Simulation summary

Within RPBE//rev-vdW-DF2, Cl loss from SiCl3N(C(CH3)(NCH3))(CH3)* to give SiCl2N(C(CH3)(NCH3))(CH3)* + Cl* on the Co/Si-terminated (100) facet of CoSi (remark: not checked against measurements; a lower, chelated state may have been missed) is found to have a reaction energy (each species adsorbed separately) of -1.68 eV.

Within optB88-vdW//r2SCAN+rVV10, the reaction AcOH → OAc* + H* (by O-H scission; AcOH = acetic acid) on disordered RuO2/Ru(0001) with 3.8 OH nm⁻², a stand-in for ruthenium's native oxide (1.57 nm² cell) (remark: not checked against measurements; its electronic state is in doubt; one patch of a glass that a learned potential made) is found to have a reaction energy (from the separated reactants to the adsorbed products) of -1.35 eV.

The reaction Hf(MeCp)2Me(OMe) → Hf(MeCp)2(OMe)* + Me* (Hf(MeCp)2Me(OMe) = methoxo(methyl)bis(methylcyclopentadienyl)hafnium) at a full inhibitor layer of 3-hexyne (bound by hexyne → C6H9* + ½ H2; 3.4 per nm²) on bare tungsten(110) (1.48 nm² cell) was studied in optB88-vdW//r2SCAN+rVV10 (remark: not checked against measurements; a product has no bond to the surface, and might desorb), where its reaction energy (from the separated reactants to the adsorbed products) equals 0.54 eV.

The reaction [C2F3O2]* + Ru(EtCp)2 → EtCp* + [C2F3O2]Ru(EtCp) (Ru(EtCp)2 = bis(ethylcyclopentadienyl)ruthenium) at a full inhibitor layer of CF3COOH (bound by CF3COOH + OH* → C2O2F3* + H2O; 3.4 per nm²), less one molecule per cell, on amorphous SiO2 with 4.1 OH per nm² (1.45 nm² cell) was studied in ωB97M-V//r2SCAN+rVV10 (remark: not checked against measurements; one patch of a glass that a learned potential made; the by-product is still bonded; the slab has a lower form), where its reaction energy (from the separated reactants to an intermediate that still holds the by-product) equals 1.49 eV.

Within ωB97M-V//r2SCAN+rVV10, the reaction Ru(tmm)(CO)3 → Ru(tmm)(CO)2* + CO (Ru(tmm)(CO)3 = tricarbonyl(trimethylenemethane)ruthenium) at a full inhibitor layer of acetic acid (bound by AcOH + OH* → C2H3O2* + H2O; 5.4 per nm²) on a-Al2O3 slab with 7.2 surface OH per nm² (1.11 nm² cell) (remark: not checked against measurements; a surface atom is drawn up, over an unknown barrier; one patch of a glass that a learned potential made; the reference layer relaxed to a lower form; the slab has a lower form) is found to have a reaction energy (from the separated reactants to the adsorbed products) of 1.45 eV and a reaction energy (from the separated reactants to the separated products) of 1.62 eV.

The reaction MoO2Cl2 → MoO2Cl2* (between the inhibitors) at a full inhibitor layer of hexafluoroacetylacetone (enol) (bound by Hhfac → C5HO2F6* + ½ H2; 2.6 per nm²) on bare Mo(110) (1.54 nm² cell) was studied in rev-vdW-DF2//r2SCAN+rVV10 (remark: not checked against measurements; the inhibitors move aside, over an unknown barrier), where its reaction energy (from the separated reactants to the adsorbed products) equals -1.81 eV.

Within r2SCAN+rVV10, the reaction PH* → P* + H* (decomposition of an adsorbed fragment; the group's H moves to a surface Si atom that is bonded to its site) bridging neighbouring atoms of two dimers in one row (Si and Si) on Si(001)-(2×1) with no spectator adsorbates around the reaction site (2.36 nm² cell) (remark: not checked against measurements; the surface rearranged as it relaxed) is found to have a reaction energy (to the product, at the best site found) of -1.30 eV.

The reaction Si-Si + H2 → Si-H + H-Si of one molecule with one Si-Si bond in a-SiC:H (42 at.% H, Si40C44H60) (at one 2.4 Å bond picked for a low transition state, with the attacked Si bonded to 3 C and 1 Si, and the leaving Si to 3 C and 1 Si at angles of 96°, 101° and 118° to the bond) was studied in r2SCAN on r2SCAN+rVV10 geometries (remark: the same calculation in r2SCAN+rVV10 missed its lab check on reaction energies; the glass is a bond-switching model), where its reaction energy (from the free gas and the empty glass, negative if favourable) equals 0.39 eV.

Within rev-vdW-DF2, splitting of CH2NCH* into CH2* + HCN* on the mixed hafnium/nitrogen-terminated HfN(100) surface (remark: not checked against measurements; the program warned about an electronic state) is found to have a reaction energy (each species adsorbed separately) of -0.11 eV.

Within r2SCAN+rVV10, the reaction Ru(dmbd)(CO)3 → Ru(CO)3* + dmbd* (Ru(dmbd)(CO)3 = tricarbonyl(2,3-dimethylbutadiene)ruthenium) on bare platinum(111) (1.07 nm² cell) (remark: not checked against measurements; its electronic state is in doubt) is found to have a reaction energy (from the separated reactants to the adsorbed products) of -2.09 eV.

Within rev-vdW-DF2, breakdown of CH3C(C)C(C)(CH3)O already adsorbed on ruthenium (0001) into CH3C(C)C(CH3)O* and adsorbed C (remark: not checked against measurements) is found to have a reaction energy (each species adsorbed separately) of -0.55 eV.

The reaction N-H* + Ru(EtCp)(NC4H4) → N-Ru(EtCp)* + pyrrole (Ru(EtCp)(NC4H4) = (ethylcyclopentadienyl)(pyrrolyl)ruthenium) on a-Si3N4 with 4.3 NH2/nm² and 4.3 NH/nm² (1.16 nm² cell) was studied in ωB97M-V//r2SCAN+rVV10 (remark: not checked against measurements; its edge-sharing tetrahedra may be unusually reactive; one patch of a glass that a learned potential made; the slab has a lower form), where its reaction energy (from the separated reactants to the adsorbed products) equals 0.35 eV, its reaction energy (from the separated reactants to the separated products) equals 1.58 eV and its desorption energy of the gaseous product equals 1.23 eV.

Within ωB97M-V//r2SCAN+rVV10, the reaction SiH3* → SiH2* + H* (decomposition of an adsorbed fragment; the group's H moves to a surface C atom that is two bonds from its site) at two neighbouring atoms of a step's edge (C-SiH3 and bare C) on otherwise H-covered 4H-SiC(0001) with bilayer steps (2.62 nm² cell) (remark: not checked against measurements) is found to have a reaction energy of -0.74 eV.

Within rev-vdW-DF2//r2SCAN+rVV10, the reaction Hf(NMe2)4 → HfC8H24N4(H)* (in which the surface's O-H bond parts, with what it took from the surface in brackets; Hf(NMe2)4 = tetrakis(dimethylamido)hafnium) at a full inhibitor layer of hexamethyldisilazane (bound by SiMe3(NHSiMe3) + H* → SiC3H9* + SiC3H11N; 2.5 per nm²) on a-HfO2 slab with 6.7 surface OH per nm² (1.19 nm² cell) (remark: not checked against measurements; a product has no bond to the surface, and might desorb; one patch of a glass that a learned potential made) is found to have a reaction energy (from the separated reactants to the adsorbed products) of -0.50 eV.

the H-elimination step cyclo[C(CH)CHCHCHCH]* → cyclo[C(C)CHCHCHCH]* + H* on an Ir(211) slab was studied in RPBE//rev-vdW-DF2 (remark: not checked against measurements), where its reaction energy (each species adsorbed separately) equals -0.47 eV.

Within rev-vdW-DF2, the reaction cyclo[CH(SiH3)CHCHCHCH]* → cyclo[CH(SiH2)CHCHCHCH]* + H* on Sc/Si-terminated ScSi(010) (axes c < a < b) (remark: not checked against measurements; the program warned about an electronic state) is found to have a reaction energy (each species adsorbed separately) of -0.13 eV.